{"formula": "Cd1 K2 S4 Sn1", "sg": "I4̄2m, #121", "case": "(001) slab, 13.4 Å film", "xc": "HSE06 hybrid DFT", "E_surf [J m⁻²]": 0.75}
{"formula": "alpha-cristobalite SiO2", "sg": "P41212", "case": "(001) surface, 12.3 Å film", "xc": "BKS (force field)", "E_surf [J m⁻²]": 3.12, "lab value": "SiO2 (amorphous): mean surface energy = 0.26 J/m² (296 K, total surface energy, anhydrous, heat of solution)"}
{"formula": "Nb2WTiO8", "sg": "Cmmm", "case": "(100) surface, 6.8 Å film", "xc": "PET-OMAD-S (machine-learned potential)", "E_surf [J m⁻²]": 0.82}
{"formula": "As1 Nb1 Ni1", "sg": "Pnma, #62", "case": "(100) slab, 9.4 Å film", "xc": "DFT (PBEsol)", "E_surf [J m⁻²]": 2.47}
{"formula": "C4 V1 W1 Zr2", "sg": "R3m, #160", "case": "(112̄0) slab, 7.9 Å film", "xc": "HSE12s", "remark": "doubtful: it includes the strain energy of another functional's geometry", "E_surf [J m⁻²]": 2.87}
{"formula": "Mg1 Pb1 Se3 Sn1", "sg": "P3m1, #156", "case": "(112̄0) slab, 4.1 Å film", "xc": "r2SCAN meta-GGA", "E_surf [J m⁻²]": 0.16}
{"formula": "Cl6 In1 Rb1 Sn1", "sg": "P312, #149", "case": "(112̄0) slab, 14.1 Å film", "xc": "DFT (PBEsol)", "E_surf [J m⁻²]": 0.10}
{"formula": "N3 Sr2 Ta1", "sg": "C2/c, #15", "case": "(001) slab, 6.2 Å film", "xc": "DFT (PBEsol)", "E_surf [J m⁻²]": 0.95}
{"formula": "MgPd5Zn2", "sg": "I4/mmm", "case": "(100) surface, 8.2 Å film", "xc": "BEEF-vdW", "remark": "doubtful: it includes the strain energy of another functional's geometry", "E_surf [J m⁻²]": 1.30}
{"formula": "Nb2 Te3", "sg": "C2/m, #12", "case": "(100) slab, 6.2 Å film", "xc": "HSE06 hybrid DFT", "remark": "doubtful: it includes the strain energy of another functional's geometry", "E_surf [J m⁻²]": 0.02}
{"formula": "Ba2 H1 I1 O1", "sg": "C2/m, #12", "case": "(100) slab, 6.1 Å film", "xc": "DFT-LDA", "remark": "doubtful: it includes the strain energy of another functional's geometry", "E_surf [J m⁻²]": 0.40}
{"formula": "Cu1 Rh3 Ti2", "sg": "P3̄m1, #164", "case": "(101̄0) slab, 11.1 Å film", "xc": "r²SCAN+SOC", "remark": "doubtful: it includes the strain energy of another functional's geometry", "E_surf [J m⁻²]": 2.43}
{"formula": "Ni1 Ru1 Sc1 Si2", "sg": "I4̄m2, #119", "case": "(100) slab, 9.6 Å film", "xc": "SevenNet-0 (machine-learned potential)", "E_surf [J m⁻²]": 1.57}
{"formula": "Al1 Cl4 Ga1", "sg": "P2₁/c, #14", "case": "(001) slab, 4.7 Å film", "xc": "HSE12", "remark": "doubtful: it includes the strain energy of another functional's geometry", "E_surf [J m⁻²]": 0.01}
{"formula": "Ba2 Li1 O6 Ru1", "sg": "Fm3̄m, #225", "case": "(110) slab, 11.3 Å film", "xc": "r²SCAN+D3(BJ)-ATM", "remark": "doubtful: it includes the strain energy of another functional's geometry", "E_surf [J m⁻²]": 0.84}
{"formula": "Al", "sg": "R3̄m, #166", "case": "(101̄0) slab, 10.7 Å film", "xc": "HSE06 hybrid DFT", "remark": "doubtful: it includes the strain energy of another functional's geometry", "E_surf [J m⁻²]": 0.99, "lab value": "Al (Fm-3m): mean surface energy = 1.08 J/m² (at the melting point)"}